First-principles data

Formula	Space group	Case	Method	Energy relative to the unstrained cell [meV/atom]	Mean in-plane stress, positive in tension [GPa]
BeHg3S4	I-42m	-1% biaxial strain in the (001) plane	DFT-r2SCAN	0.936	-0.675